crystal & space group & system & method & remark & impurity–vacancy binding energy (positive if attractive) [eV] \\
\hline
Pd$_2$Si & P$\bar{6}$2m & Mn diffusing by the vacancy mechanism, substituting for Pd, as a complex with a vacant Pd site & optB86b-vdW on r2SCAN geometries & not checked against measurements & 0.10 \\
AlTi$_2$C & P6$_3$/mmc & Re diffusing by the vacancy mechanism, substituting for Al, as a complex with a vacant Al site & RPBE on r2SCAN geometries & not checked against measurements & 0.19 \\
RuSi & Pm-3m & Ga migration by the vacancy mechanism, on Si's site, paired with a vacancy of Si & optB86b-vdW on r2SCAN geometries & not checked against measurements; may not be converged with the cell's size & -0.11 \\
ZrB2 & P6/mmm & Rh migration by the vacancy mechanism, on Zr's site, paired with a vacancy of Zr & DFT-r2SCAN & not checked against measurements; may not be converged with the cell's size & 0.33 \\
MoP & P$\bar{6}$m2 & Mn diffusing by the vacancy mechanism, substituting for P, as a complex with a vacant P site & optB86b-vdW on r2SCAN geometries & not checked against measurements & 0.02 \\